1. β-Si3N4(0001) surface with 6.0 NH2 and 6.0 NH groups per nm², N atom (in C2CoNO3; bonded to O and Co) of the adsorbed product of the step Co(CO)3(NO) → Co(CO)2(NO)* + CO, 0.67 nm⁻² coverage: PBEsol ΔSCF on r²SCAN+rVV10 geometries (remark: its lab check passed, but had no case like this; the product may have lower forms; less sure, as electrons probably drifted into a level that the hole pulls down) EB(N 1s) (adsorbate-free surface E_vac = 0, calibrated to one experimental line) 405.31 eV, N 1s CLS relative to the substrate component 4.76 eV